{"compound": "K4(H3AsO4)(HSO4)2(SO4)", "space_group": "P-1", "method": "r²SCAN", "mean Bader charge (K) [e]": 0.90, "mean Bader charge (H) [e]": 0.66, "mean Bader charge (As) [e]": 2.85, "mean Bader charge (S) [e]": 4.05, "mean Bader charge (O) [e]": -1.37}
{"compound": "SrLa3Sb3", "space_group": "P213", "method": "r2SCAN+rVV10", "mean Bader charge (Sr) [e]": 1.33, "mean Bader charge (La) [e]": 1.35, "mean Bader charge (Sb) [e]": -1.79}
{"compound": "Ca2Au5Zn12", "space_group": "R-3m", "method": "r²SCAN", "mean Bader charge (Ca) [e]": 1.41, "mean Bader charge (Au) [e]": -0.70, "mean Bader charge (Zn) [e]": 0.06}
{"compound": "CaRhIn5", "space_group": "P4/mmm", "method": "r²SCAN", "mean Bader charge (Ca) [e]": 1.28, "mean Bader charge (Rh) [e]": -1.00, "mean Bader charge (In) [e]": -0.06}
{"compound": "Ca2Ni2Sn", "space_group": "C2/c", "method": "r²SCAN", "mean Bader charge (Ca) [e]": 1.32, "mean Bader charge (Ni) [e]": -0.91, "mean Bader charge (Sn) [e]": -0.81}
{"compound": "Mg3In6Sn2", "space_group": "P1", "method": "r²SCAN", "mean Bader charge (Mg) [e]": 1.43, "mean Bader charge (In) [e]": -0.50, "mean Bader charge (Sn) [e]": -0.65}
{"compound": "V3CrRu4", "space_group": "Pmmm", "method": "r²SCAN", "mean Bader charge (V) [e]": 1.14, "mean Bader charge (Cr) [e]": 0.78, "mean Bader charge (Ru) [e]": -1.05}
{"compound": "CeB2C2", "space_group": "P4/mbm", "method": "r²SCAN", "mean Bader charge (Ce) [e]": 1.67, "mean Bader charge (B) [e]": 1.71, "mean Bader charge (C) [e]": -2.54}
{"compound": "AuSn4", "space_group": "I41/a", "method": "r²SCAN", "mean Bader charge (Au) [e]": -0.89, "mean Bader charge (Sn) [e]": 0.22}
{"compound": "AuInSn", "space_group": "P-1", "method": "r²SCAN", "mean Bader charge (Au) [e]": -0.89, "mean Bader charge (In) [e]": 0.53, "mean Bader charge (Sn) [e]": 0.36}
{"compound": "Ca2AsAt", "space_group": "R-3m", "method": "r2SCAN+rVV10", "mean Bader charge (Ca) [e]": 1.44, "mean Bader charge (As) [e]": -2.04, "mean Bader charge (At) [e]": -0.84}
{"compound": "ZrNiAl3", "space_group": "P21/m", "method": "r²SCAN", "mean Bader charge (Zr) [e]": 1.21, "mean Bader charge (Ni) [e]": -3.71, "mean Bader charge (Al) [e]": 0.83}